Computed values

We ran r2SCAN on Ta3Se4 (P63/m) and found that its density is 9.38 g/cm³, its energy above competing phases is -5 meV/atom, its cohesive energy is 5.69 eV/atom and its states at Fermi level is 0.42 per eV per atom.